Computed values

Calculations on Os substituting for Ru in SrRuGe3 (I4mm) (1 in 5) with optB88-vdW (remark: doubtful: it includes the strain energy of another functional's geometry) yield a substitution energy of 0.46 eV.
Calculations on the (001) Pt8Ge surface (#139) (7.9 Å thick) with HSE yield a work function of 5.52 eV.
With rev-vdW-DF2, we obtain for the (100) surface of SrCa5Zn6 (Cmmm) (7.8 Å film) (remark: doubtful: it includes the strain energy of another functional's geometry) a surface energy of 0.77 J/m².
With BEEF-vdW, we obtain for Cu2MgZnP4O14 (#5) (remark: doubtful: the gap is so narrow that the bands may be inverted) a mean electron effective mass of 1.67 electron masses.